Calculated properties

SrPtV2O8 (P-3m1) / r²SCAN / electrons per atom (filled shells, Pt 5d) 7.4 / band centre from the valence band top (filled shells, Pt 5d) -4.00 eV / electrons per atom (filled shells, V 3d) 3.0 / band centre from the valence band top (filled shells, V 3d) -3.68 eV / electrons per atom (filled shells, O 2p) 4.9 / band centre from the valence band top (filled shells, O 2p) -2.97 eV
Hf2Pt9Ag (P4/mmm, no. 123) / r²SCAN / states at the Fermi level per eV per atom of its element (Hf 5d) 0.24 / states at the Fermi level per eV per atom of its element (Pt 5d) 0.73 / states at the Fermi level per eV per atom of its element (Ag 4d) 0.18